First-principles data

Compound & Symmetry & Functional & Remark & Alloy formation enthalpy from the I4/mmm parent compounds Cs$_2$TeCl$_4$I$_2$ and K$_2$TeCl$_4$I$_2$ [meV per atom] \\
\hline
KCs$_3$Te$_2$Cl$_8$I$_4$ & P$\bar{4}$m2 & r2SCAN & doubtful: the cell and its end members may not have kept one structure & 2.918 \\